First-principles data

r²SCAN run on Al₃Hf₂Mo (space group R3̄m, No. 166) finished: electrical resistivity due to phonon scattering at room temperature in the direction of highest conductivity, calculated with r²SCAN = 22.63 μΩ-cm, ρ_max/ρ_min over crystal directions in r2SCAN = 2.16, phonon contribution to the resistivity at 77 K (Ziman formula, r2SCAN meta-GGA) = 5.71 μΩ-cm, r2SCAN phonon-limited TCR at room temperature = 0.362 % per K, Drude relaxation time at room temperature (r2SCAN) = 9.3 fs, r2SCAN plasma frequency = 3.86 eV